Simulation summary

## Bi$_2$S$_3$ (space group R$\bar{3}$c), +1.6% uniaxial strain along [0001]
r2SCAN results
remark: without LO-TO splitting
highest zone-center phonon: 287 cm-1

## CuBiZrS$_4$ (space group Imma), at 1 GPa
PBEsol results
remark: without LO-TO splitting
highest zone-center phonon: 350 cm-1